{"compound": "CuLaOSe", "space_group": "#129", "method": "LDA (VWN)", "electron band mass [m_0]": 0.57}
{"compound": "CsRbCl2", "space_group": "P4/mmm", "method": "PBE+D3(BJ)", "electron band mass [m_0]": 0.38}
{"compound": "SiGe", "space_group": "Imm2", "system": "+1% biaxial strain in the (010) plane", "method": "GFN1-xTB (tight binding)", "remark": "doubtful: the gap is so narrow that the bands may be inverted", "electron band mass [m_0]": 0.34}
{"compound": "rutile O2Sn", "system": "(110) plane strained biaxially by -0.75%", "method": "GLLB-SC", "electron band mass [m_0]": 0.26, "experiment": "unstrained O2Sn (P42/mnm): electron mass = 0.3 m_e (density-of-states)"}
{"compound": "CaCl2-type Br2Ca", "space_group": "#58", "system": "(100) plane strained biaxially by +2.4%, remaining dimensions unchanged", "method": "DFT (PBEsol)", "electron band mass [m_0]": 0.47}
{"compound": "Pb2AsTaO6", "space_group": "Amm2", "method": "DFT (PBEsol)", "electron band mass [m_0]": 0.42}
{"compound": "LuO4Ta", "space_group": "#14", "method": "r2SCAN+rVV10", "remark": "doubtful", "electron band mass [m_0]": 1.62}
{"compound": "ScIn2Al2N5", "space_group": "R3m", "method": "MS2", "electron band mass [m_0]": 0.20}
{"compound": "I2O5", "space_group": "#14", "system": "(010) plane strained biaxially by -3%", "method": "vdW-DF-C09", "electron band mass [m_0]": 0.72}
{"compound": "H4MgCdO4", "system": "sheet, +1% biaxial strain in its plane", "method": "DFT (PBE)", "electron band mass [m_0]": 0.50}
{"compound": "In5P4As", "space_group": "I-4m2", "system": "+1.5% biaxial strain in the (001) plane", "method": "r2SCAN meta-GGA", "electron band mass [m_0]": 0.05}
{"compound": "O9Pb3SnTi2", "space_group": "#8", "method": "r2SCAN meta-GGA", "remark": "doubtful", "electron band mass [m_0]": 1.63}